{"compound": "Zn5S2Te3", "space_group": "I-4m2", "method": "SCAN+rVV10", "conduction-band effective mass [m₀]": 0.13}
{"compound": "Au3 Cs3 F3 K1 Rb2", "space_group": "No. 8", "method": "MS-B86bl", "conduction-band effective mass [m₀]": 0.54}